| Crystal | Case | Theory | Remark | Result |
|---|---|---|---|---|
| amorphous In-Ga-Zn oxide (In:Ga:Zn = 1:4:1) | O atom (bonded to 2 Ga and 1 Zn at 1.82 to 2.02 Å), defect-free, quenched sample 7 | HSE06 on r2SCAN geometries | such values missed their lab check; a learned potential made the glass | C_Q(¹⁷O) 6.47 MHz |
| amorphous ternary oxide containing gallium and zinc in a mole ratio of 2 to 1 | O atom (bonded to 1 Ga and 2 Zn; 3.52 Å from the defect) at interstitial H (charge -1; as a hydroxyl; nearest metals Ga at 2.4 Å, Zn at 2.7 Å, Ga at 2.8 Å, Ga at 3.0 Å and Ga at 3.0 Å) | HSE06 on r2SCAN geometries | such values missed their lab check; a learned potential made the glass; metals trap two of the electrons | C_Q(¹⁷O) 4.96 MHz |
| amorphous In-Ga-Zn oxide (In:Ga:Zn = 4:1:1) | O atom (bonded to 3 In and 1 Ga at 1.86 to 2.44 Å), defect-free, quenched sample 7 | HSE06 on r2SCAN geometries | such values missed their lab check; a learned potential made the glass | C_Q(¹⁷O) -2.73 MHz |
| amorphous In-Ga-Zn-O (In:Ga:Zn = 1:1:4) | O atom (bonded to 1 In and 3 Zn; 3.46 Å from the defect) at interstitial H (charge +1; as a hydroxyl; nearest metals Zn at 2.3 Å, Ga at 2.6 Å, Ga at 2.7 Å, In at 2.9 Å and Zn at 2.9 Å) | HSE06 on r2SCAN geometries | such values missed their lab check; a learned potential made the glass; the sign means little, as η is near 1 | C_Q(¹⁷O) 1.75 MHz |
| amorphous ternary oxide containing gallium and zinc in a mole ratio of 5 to 1 | O atom (bonded to 3 Ga at 1.89 to 1.92 Å) (the higher in coupling of 2 such), quenched, defect-free, sample ID 5 | DFT-r2SCAN | such values missed their lab check; a learned potential made the glass | C_Q(¹⁷O) 6.19 MHz; electric-field-gradient (EFG) asymmetry η 0.43 |
| amorphous ternary oxide containing gallium and zinc in a mole ratio of 1 to 1 | O atom (bonded to 1 Ga and 2 Zn; 3.28 Å from the defect) at interstitial H (charge -1; as a hydroxyl; nearest metals Zn at 2.5 Å, Ga at 2.5 Å, Zn at 2.5 Å, Ga at 2.6 Å and Ga at 3.0 Å) | DFT-r2SCAN | such values missed their lab check; a learned potential made the glass; metals trap two of the electrons; includes a lasting rearrangement of the glass | C_Q(¹⁷O) 5.05 MHz; electric-field-gradient (EFG) asymmetry η 0.37 |
| amorphous In-Ga oxide (In:Ga = 2:1) | O atom (bonded to 2 In and 1 Ga at 1.91 to 2.20 Å), defect-free, quenched sample 3 | HSE06 on r2SCAN geometries | such values missed their lab check; a learned potential made the glass | C_Q(¹⁷O) 4.18 MHz |
| amorphous In-Ga-Zn oxide (In:Ga:Zn = 1:2:1) | O atom (bonded to 2 Ga and 1 Zn at 1.86 to 1.98 Å), defect-free, quenched sample 7 | DFT-r2SCAN | such values missed their lab check; a learned potential made the glass | C_Q(¹⁷O) 5.39 MHz; electric-field-gradient (EFG) asymmetry η 0.49 |
| amorphous InGaZnO4 (cooled at 3 K/ps) | O atom (bonded to 2 In and 1 Ga; 3.96 Å from the defect) at an O vacancy with one H 2.2 Å away (charge -1; as H on metal; the missing O was bonded to 2 Ga and 1 Zn; the metals nearest to the vacant site are Ga at 1.6 Å, Ga at 1.6 Å, Zn at 2.1 Å, Ga at 3.2 Å and Zn at 3.4 Å) | LAK on r2SCAN geometries | such values missed their lab check; a learned potential made the glass; metals trap two of the electrons, and in HSE06 such forms are almost never as stable as charge +1 | C_Q(¹⁷O) 5.33 MHz |
| amorphous In-Zn oxide (In:Zn = 5:1) | O atom (bonded to 4 In at 2.12 to 2.43 Å), defect-free, quenched sample 4 | DFT-r2SCAN | such values missed their lab check; a learned potential made the glass | C_Q(¹⁷O) 1.59 MHz; electric-field-gradient (EFG) asymmetry η 0.38 |
| amorphous In-Ga-Zn-O (In:Ga:Zn = 1:3:6) | O atom (bonded to 1 In, 1 Ga and 1 Zn; 2.73 Å from the defect) at an O vacancy holding one H (charge -1; as H on metal; the missing O was bonded to 1 In, 1 Ga and 2 Zn; nearest metals Zn at 1.6 Å, Zn at 1.8 Å, Ga at 2.2 Å, In at 2.3 Å and Zn at 2.6 Å) | LAK on r2SCAN geometries | such values missed their lab check; a learned potential made the glass; it may ionize in a larger cell; metals trap two of the electrons, and in HSE06 such forms are almost never as stable as charge +1 | C_Q(¹⁷O) 5.36 MHz |
| amorphous In-Ga-Zn-O (In:Ga:Zn = 2:1:3) | O atom (bonded to 1 Ga and 2 Zn; 3.19 Å from the defect) at an O vacancy (charge 0; the missing O was bonded to 2 In and 2 Zn; nearest metals In at 1.6 Å, Zn at 1.8 Å, In at 2.3 Å, Zn at 2.5 Å and Zn at 3.4 Å) | DFT-r2SCAN | such values missed their lab check; a learned potential made the glass | C_Q(¹⁷O) 5.72 MHz; electric-field-gradient (EFG) asymmetry η 0.18 |
| amorphous In-Ga-Zn oxide (In:Ga:Zn = 2:3:1) | O atom (bonded to 2 In, 1 Ga and 1 Zn; 3.39 Å from the defect) at interstitial H (charge -1; as H on metal; nearest metals Zn at 1.6 Å, Ga at 1.7 Å, Ga at 3.2 Å, Ga at 3.5 Å and Zn at 3.6 Å) | DFT-r2SCAN | such values missed their lab check; a learned potential made the glass; usually not the lowest form at this charge | C_Q(¹⁷O) 2.85 MHz; electric-field-gradient (EFG) asymmetry η 0.89 |
| amorphous In-Ga-Zn oxide (In:Ga:Zn = 10:1:1) | O atom (bonded to 3 In; 2.70 Å from the defect) at an O vacancy (charge +2; the missing O was bonded to 4 In; nearest metals In at 2.3 Å, In at 2.5 Å, In at 2.5 Å, In at 3.1 Å and In at 3.6 Å) | HSE06 on r2SCAN geometries | such values missed their lab check; a learned potential made the glass | C_Q(¹⁷O) 5.33 MHz |
| amorphous In-Ga oxide (In:Ga = 1:2) | O atom (bonded to 1 In and 3 Ga; to 1 In and 2 Ga without the defect; 2.50 Å from the defect) at an O vacancy holding one H (charge +1; as H on metal; the missing O was bonded to 3 Ga; nearest metals Ga at 1.7 Å, Ga at 1.9 Å, Ga at 2.2 Å, In at 3.2 Å and Ga at 3.7 Å) | LAK on r2SCAN geometries | such values missed their lab check; a learned potential made the glass; includes a lasting rearrangement of the glass | C_Q(¹⁷O) 1.91 MHz |
| amorphous In-Zn oxide (In:Zn = 1:1) | O atom (bonded to 1 In and 2 Zn at 1.92 to 2.07 Å), defect-free, quenched sample 7 | HSE06 on r2SCAN geometries | such values missed their lab check; a learned potential made the glass | C_Q(¹⁷O) 4.51 MHz |
| amorphous In-Ga-Zn-O (In:Ga:Zn = 1:1:2) | O atom (bonded to 2 In and 2 Ga at 1.91 to 2.42 Å), quenched, defect-free, sample ID 7 | HSE06 on r2SCAN geometries | such values missed their lab check; a learned potential made the glass; the sign means little, as η is near 1 | C_Q(¹⁷O) 3.05 MHz |
| amorphous ternary oxide containing indium and zinc in a mole ratio of 1 to 3 | O atom (bonded to 1 In and 3 Zn; 3.08 Å from the defect) at an O vacancy (charge +2; the missing O was bonded to 1 In and 3 Zn; nearest metals Zn at 2.4 Å, In at 2.4 Å, Zn at 2.5 Å, Zn at 2.7 Å and Zn at 2.9 Å) | DFT-r2SCAN | such values missed their lab check; a learned potential made the glass | C_Q(¹⁷O) 2.32 MHz; electric-field-gradient (EFG) asymmetry η 0.70 |
| amorphous In-Ga-Zn-O (In:Ga:Zn = 3:1:1) | O atom (bonded to 1 In, 2 Ga and 1 Zn at 1.86 to 2.50 Å), quenched, defect-free, sample ID 8 | HSE06 on r2SCAN geometries | such values missed their lab check; a learned potential made the glass | C_Q(¹⁷O) 2.82 MHz |
| amorphous In-Ga-Zn-O (In:Ga:Zn = 1:3:2) | O atom (bonded to 1 In, 1 Ga and 1 Zn; 3.68 Å from the defect) at interstitial H (charge +1; as a hydroxyl; nearest metals Ga at 2.4 Å, In at 2.6 Å, Ga at 2.7 Å, Zn at 2.9 Å and Ga at 3.2 Å) | DFT-r2SCAN | such values missed their lab check; a learned potential made the glass | C_Q(¹⁷O) 5.82 MHz; electric-field-gradient (EFG) asymmetry η 0.57 |
| amorphous In-Ga oxide (In:Ga = 1:1) | O atom (bonded to 2 In and 1 Ga at 1.82 to 2.15 Å), defect-free, quenched sample 6 | HSE06 on r2SCAN geometries | such values missed their lab check; a learned potential made the glass | C_Q(¹⁷O) 5.43 MHz |
| amorphous ternary oxide containing indium and gallium in a mole ratio of 1 to 5 | O atom (bonded to 2 Ga; to 3 Ga without the defect; 3.54 Å from the defect) at an O vacancy holding one H (charge -1; as H on metal; the missing O was bonded to 3 Ga; nearest metals Ga at 1.8 Å, Ga at 1.8 Å, Ga at 2.6 Å, Ga at 3.4 Å and Ga at 3.5 Å) | LAK on r2SCAN geometries | such values missed their lab check; a learned potential made the glass; metals trap two of the electrons, and in HSE06 such forms are almost never as stable as charge +1; includes a lasting rearrangement of the glass; the sign means little, as η is near 1 | C_Q(¹⁷O) 4.93 MHz |
| amorphous ternary oxide containing indium and zinc in a mole ratio of 2 to 1 | O atom (bonded to 4 In; 2.70 Å from the defect) at an O vacancy holding one H (charge -1; as H on metal; the missing O was bonded to 3 In and 1 Zn; nearest metals In at 1.8 Å, In at 2.3 Å, Zn at 2.7 Å, In at 3.7 Å and In at 3.8 Å) | DFT-r2SCAN | such values missed their lab check; a learned potential made the glass; it may ionize in a larger cell; metals trap two of the electrons, and in HSE06 such forms are almost never as stable as charge +1 | C_Q(¹⁷O) 2.04 MHz; electric-field-gradient (EFG) asymmetry η 0.45 |
| amorphous In-Ga-Zn oxide (In:Ga:Zn = 3:2:1) | O atom (bonded to 3 In and 1 Ga at 1.83 to 2.29 Å), defect-free, quenched sample 3 | HSE06 on r2SCAN geometries | such values missed their lab check; a learned potential made the glass | C_Q(¹⁷O) -3.43 MHz |